{"compound": "Y5Ag", "space_group": "#123", "system": "(110)-oriented surface, 5.0 Å film", "method": "r2SCAN+D3(BJ)+SOC", "surface energy [J m⁻²]": 1.1}
{"compound": "Ti2Rh6B", "space_group": "#225", "method": "HSE", "average DOS within approximately ±0.4 eV of the Fermi level [states/eV per atom]": 0.421}
{"compound": "Na2LiPSe4", "space_group": "#82", "system": "(100)-oriented surface, 10.7 Å film", "method": "HSE", "ionization potential [eV]": 6.1}
{"compound": "In2AlSb3", "space_group": "#8", "system": "(010)-oriented surface, 11.5 Å film", "method": "HSE12s+SOC", "average DOS within approximately ±0.2 eV of the Fermi level [states/eV per atom]": 0.370}
{"compound": "Ta2RuNi5", "space_group": "#65", "method": "r2SCAN+rVV10", "average volume per atom [Å3/atom]": 12}
{"compound": "Rb5Cl4I", "space_group": "#12", "system": "(100)-oriented surface, 20.5 Å film", "method": "HSE", "conduction band minimum below the vacuum level [eV]": 0.9}
{"compound": "In2AsSb", "space_group": "Pmc21", "system": "(110) surface, 7.7 Å film", "method": "HSE", "remark": "doubtful: it includes the strain energy of another functional's geometry", "surface energy [J m⁻²]": 0.4}
{"compound": "Ag2SnSiTe4", "space_group": "#42", "system": "neutral Ag vacancy (VAg), 32-atom cell, from the pure elements", "method": "GGA-PBEsol", "ΔEf [eV]": 0.1}
{"compound": "BaCu6SeTe6", "space_group": "P2", "system": "I substituting for Te (site 2 of 4), 1 in 12", "method": "HSE", "remark": "doubtful: it includes the strain energy of another functional's geometry", "substitution energy E_sub [eV]": 0.1}
{"compound": "TaW6Mo", "space_group": "#123", "method": "BEEF-vdW", "average DOS within approximately ±0.4 eV of the Fermi level [states/eV per atom]": 0.422}
{"compound": "Ta2V3Mo", "space_group": "#166", "method": "r2SCAN+SOC", "average volume per atom [Å3/atom]": 15}
{"compound": "RhPd6Ni", "space_group": "#123", "system": "Co incorporated on the Rh sublattice (CoRh), 1 in 4", "method": "GGA-PBEsol", "average DOS within approximately ±0.4 eV of the Fermi level [states/eV per atom]": 1.586, "DOS spin polarization near EF [%]": -28.19, "total spin magnetic moment of the cell [μ_B]": 14.68, "largest on-site spin moment [μ_B]": 2.162}